Simulation summary

The N_i–N_i defect pair in cubic Cu (Fm-3m) (108-atom host supercell) was studied in PBEsol on rescaled r2SCAN geometries (remark: not checked against measurements; only an order of magnitude, with no vibrational entropy), where its log10 of the equilibrium pairing constant (the pairs' concentration over the product of the lone atoms', all per host atom, in dilute solution at 100 °C) equals 2.2 and its log10 of the equilibrium pairing constant (the pairs' concentration over the product of the lone atoms', all per host atom, in dilute solution at 400 °C) equals 1.6.